Calculated properties

DFT-PBEsol predicts that orthorhombic AlAs<sub>3</sub>Ga<sub>2</sub> (Imm2) (-1% equibiaxial strain in (001)) has a calculated band gap of 0.93 eV. DFT-PBE predicts that monoclinic GeNi<sub>2</sub>Pt<sub>2</sub>Si<sub>3</sub> (Pm) (+0.8% equibiaxial strain in (001)) has an electronic DOS in a window of about ±0.2 eV centered on the Fermi energy of 0.305 states/eV per atom. PBE+U predicts that monoclinic AgMnNa<sub>3</sub>O<sub>3</sub> (Cc) has a cell parameter a of 5.695 Å, a length of lattice vector b of 17.26 Å, a c lattice constant of 5.718 Å and a β (conventional cell) of 105.5 °. DFT (LDA) predicts that monoclinic AgCr<sub>2</sub>CuSe<sub>4</sub> (Cm) has a ΔE<sub>f</sub> of -0.20 eV atom⁻¹.